DFT results

| formula | case | method | remark | energy change per molecule on reaction of the gas with the uncoated surface (negative if energy is released) [eV] |
|---|---|---|---|---|
| clean (001) surface of monoclinic HfO2 | ordered monolayer of the phosphonic acid C11H25O3P (R-PO(OH)2 → RPO3H* + H*, R = undecyl, H* on a surface anion), grafting density 3.79 molecules/nm², 1 per simulation cell | BEEF-vdW on rev-vdW-DF2 geometries | not checked against measurements; includes a rearrangement of the surface | -3.24 |